DFT results

r²SCAN+rVV10 run on orthorhombic SnBi3 (Pmmn) finished: hyperbolic spectral bandwidth Δ(ħω) = 0.36 eV, ⟨ε_2^inter⟩ (800–2500 nm) = 46
r2SCAN run on orthorhombic CaIrGaSn (Amm2) finished: hyperbolic spectral bandwidth Δ(ħω) = 0.00 eV, ⟨ε_2^inter⟩ (800–2500 nm) = 29
r2SCAN run on Sc2TiRh3 (Cmmm) finished: hyperbolic spectral bandwidth Δ(ħω) = 0.00 eV, ⟨ε_2^inter⟩ (800–2500 nm) = 30
r2SCAN run on tetragonal CaPt3Si (I4mm) finished: hyperbolic spectral bandwidth Δ(ħω) = 0.00 eV, ⟨ε_2^inter⟩ (800–2500 nm) = 35
r2SCAN run on rhombohedral Sc8PSe3S3 (R-3m) finished: hyperbolic spectral bandwidth Δ(ħω) = 0.00 eV, ⟨ε_2^inter⟩ (800–2500 nm) = 26
r2SCAN run on orthorhombic Ca3Ag8Ga3 (Immm) finished: hyperbolic spectral bandwidth Δ(ħω) = 0.00 eV, ⟨ε_2^inter⟩ (800–2500 nm) = 53
r2SCAN run on tetragonal Sr3YMg4 (P4/mmm) finished: hyperbolic spectral bandwidth Δ(ħω) = 0.00 eV, ⟨ε_2^inter⟩ (800–2500 nm) = 24
r2SCAN run on DyAuAl (Pnma) finished: hyperbolic spectral bandwidth Δ(ħω) = 0.00 eV, ⟨ε_2^inter⟩ (800–2500 nm) = 33
r²SCAN+U run on vanadium(IV) oxide(B) (C2/m) finished: hyperbolic spectral bandwidth Δ(ħω) = 0.35 eV, ⟨ε_2^inter⟩ (800–2500 nm) = 5.0
r2SCAN run on monoclinic AgZn2Al6 (C2/c) finished: hyperbolic spectral bandwidth Δ(ħω) = 0.00 eV, ⟨ε_2^inter⟩ (800–2500 nm) = 120
r2SCAN run on Sc2PdAl (P4/mmm) finished: hyperbolic spectral bandwidth Δ(ħω) = 0.00 eV, ⟨ε_2^inter⟩ (800–2500 nm) = 32
r2SCAN run on monoclinic Pt2Te (C2/m) finished: hyperbolic spectral bandwidth Δ(ħω) = 0.00 eV, ⟨ε_2^inter⟩ (800–2500 nm) = 51
r2SCAN run on rhombohedral SrPtGe2 (R-3m) finished: hyperbolic spectral bandwidth Δ(ħω) = 0.00 eV, ⟨ε_2^inter⟩ (800–2500 nm) = 17
r2SCAN run on tetragonal Y2Pd (I4/mmm) finished: hyperbolic spectral bandwidth Δ(ħω) = 0.00 eV, ⟨ε_2^inter⟩ (800–2500 nm) = 23
r²SCAN+rVV10 run on monoclinic In5Bi2Te (Cm) finished: hyperbolic spectral bandwidth Δ(ħω) = 0.00 eV, ⟨ε_2^inter⟩ (800–2500 nm) = 52
r²SCAN+rVV10 run on monoclinic La6GeSi2Br3 (C2/m) finished: hyperbolic spectral bandwidth Δ(ħω) = 0.00 eV, ⟨ε_2^inter⟩ (800–2500 nm) = 5.3
r2SCAN run on orthorhombic SrMgZn2 (Pnma) finished: hyperbolic spectral bandwidth Δ(ħω) = 0.00 eV, ⟨ε_2^inter⟩ (800–2500 nm) = 42
r2SCAN run on NiAs-type AuSn finished: hyperbolic spectral bandwidth Δ(ħω) = 0.00 eV, ⟨ε_2^inter⟩ (800–2500 nm) = 42
r2SCAN run on Ca2Ni3AlGe4 (P-4m2) finished: hyperbolic spectral bandwidth Δ(ħω) = 0.00 eV, ⟨ε_2^inter⟩ (800–2500 nm) = 30
r2SCAN run on orthorhombic SrIrGa2 (Cmcm) finished: hyperbolic spectral bandwidth Δ(ħω) = 0.00 eV, ⟨ε_2^inter⟩ (800–2500 nm) = 27
r2SCAN run on Nb13W3 (Amm2) finished: hyperbolic spectral bandwidth Δ(ħω) = 0.00 eV, ⟨ε_2^inter⟩ (800–2500 nm) = 18
r2SCAN run on monoclinic Ca3Pa2ZrN6 (C2/m) finished: hyperbolic spectral bandwidth Δ(ħω) = 0.00 eV, ⟨ε_2^inter⟩ (800–2500 nm) = 6.7
r2SCAN run on orthorhombic NbVMo14 (Cmmm) finished: hyperbolic spectral bandwidth Δ(ħω) = 0.00 eV, ⟨ε_2^inter⟩ (800–2500 nm) = 27
r2SCAN run on hexagonal CaPd2Sn (P6_3/mmc) finished: hyperbolic spectral bandwidth Δ(ħω) = 0.00 eV, ⟨ε_2^inter⟩ (800–2500 nm) = 9.1
r2SCAN run on Au3Sn2Sb (C2/c) finished: hyperbolic spectral bandwidth Δ(ħω) = 0.00 eV, ⟨ε_2^inter⟩ (800–2500 nm) = 41
r2SCAN run on monoclinic Ag7S5 (C2/m) finished: hyperbolic spectral bandwidth Δ(ħω) = 0.39 eV, ⟨ε_2^inter⟩ (800–2500 nm) = 19
r2SCAN run on hexagonal ScAg4Sn (P6/mmm) finished: hyperbolic spectral bandwidth Δ(ħω) = 0.00 eV, ⟨ε_2^inter⟩ (800–2500 nm) = 41
r²SCAN+rVV10 run on rhombohedral niobium(IV) sulfide (R-3m) finished: hyperbolic spectral bandwidth Δ(ħω) = 0.19 eV, ⟨ε_2^inter⟩ (800–2500 nm) = 8.4
r2SCAN run on SrPd4SbP2 (P4/mmm) finished: hyperbolic spectral bandwidth Δ(ħω) = 0.00 eV, ⟨ε_2^inter⟩ (800–2500 nm) = 23
r2SCAN run on orthorhombic Nb3RuB7 (Cmcm) finished: hyperbolic spectral bandwidth Δ(ħω) = 0.00 eV, ⟨ε_2^inter⟩ (800–2500 nm) = 60
r2SCAN run on tetragonal Ba4MgAg (P4/mmm) finished: hyperbolic spectral bandwidth Δ(ħω) = 0.00 eV, ⟨ε_2^inter⟩ (800–2500 nm) = 24
r2SCAN run on rhombohedral Ca3Cu8Ga (R3m) finished: hyperbolic spectral bandwidth Δ(ħω) = 0.00 eV, ⟨ε_2^inter⟩ (800–2500 nm) = 55